Simulation summary

Task: estimate the DFT (r2SCAN) result for an ordered alloy with Al substituting for 1 of 16 Ru atoms in ruthenium (P6<sub>3</sub>/mmc) (electrically neutral P-6m2 cell of Ru<sub>15</sub>Al, tensile test along [0001], fully relaxed apart from the imposed strain) (remark: run without spin, though a magnetic state lies lower at the highest stress).
Answer: lateral strain in the [2-1-10] direction at 1% elongation -0.2 %, lateral strain in the [2-1-10] direction at 2.5% elongation -0.6 %, lateral strain in the [2-1-10] direction at 5% elongation -1.1 %, lateral strain in the [2-1-10] direction at 7.5% elongation -1.5 %, lateral strain in the [2-1-10] direction at 10% elongation -2.0 % and lateral strain in the [2-1-10] direction at 12.5% elongation -2.4 %

Task: estimate the DFT (r2SCAN) result for aluminum arsenide (F-43m) (compression ∥ [100], all other σ<sub>ij</sub> = 0).
Answer: transverse strain perpendicular to the loading direction and to [010] at 12% compressive strain 4.5 %, transverse strain perpendicular to the loading direction and to [010] at 14% compressive strain 5.3 %, transverse strain perpendicular to the loading direction and to [010] at 16% compressive strain 6.1 %, transverse strain perpendicular to the loading direction and to [010] at 18% compressive strain 6.9 %, transverse strain perpendicular to the loading direction and to [010] at 20% compressive strain 7.8 % and transverse strain perpendicular to the loading direction and to [010] at 22% compressive strain 8.6 %